Computed values

| Formula | Symmetry | Method | Remark | Result |
|---|---|---|---|---|
| BaAgZnAs2 (barium silver zinc arsenide) | I-4m2, No. 119 | DFT (PBEsol) | - | average volume per atom 22.3 Å³ per atom |
| InSbS4 | C2/m | rVV10 | doubtful | harmonic mean of the directional hole effective masses 0.857 m0 |